Calculated properties

PdCdCs₂Cl₆ (I4/mmm) | r2SCAN+rVV10 | electron effective mass 0.96 m_e